DFT results

* TiPtCu4 [F-43m]: PET-OMat-S (machine-learned potential) modulus of rigidity (Hill average) 61.59 GPa, Young's modulus E in the Hill approximation 163.7 GPa, C11 246.0 GPa, C12 115.9 GPa, C44 59.40 GPa, VRH Poisson's ratio 0.329
* tetragonal Ca2LaCu [P4mm]: mBEEF density of states within about 0.2 eV of the Fermi energy 1.155 states/eV per atom, Fermi velocity averaged over the Fermi surface 2.343 10⁵ m/s
* cubic Ca3InO [Pm-3m]: SevenNet-0 (machine-learned potential) bulk modulus B 52 GPa
* orthorhombic ordered Cd0.5Zn0.5S0.75Se0.25 [Pmm2]: PBEsol min. optical phonon freq. at Γ (imag. as negative) 45.34 1/cm
* NbOCl2Br [C2/m], at 8 GPa: r2SCAN computed direct band gap 2.234 eV
* hexagonal YCuIn [P6_3/mmc]: MACE-MPA-0 (machine-learned potential) E_f -0.37 eV per atom
* trigonal TeP2O6F2 [P-3]: rVV10 hole eff. mass (directional harmonic avg.) 3.074 m0, modulus of rigidity (Hill average) 16.15 GPa, Young's modulus E in the Hill approximation 39.66 GPa, C11 59.05 GPa, C12 7.07 GPa
* rhombohedral Pd5Sn [R32]: r2SCAN theoretical density 11.52 g/cm^3, average nearest-neighbour interatomic distance 2.790 Å, unit cell dimension a 4.839 Å, lattice parameter c 13.88 Å, average of the 12 shortest interatomic distances from the Pd site 2.807 Å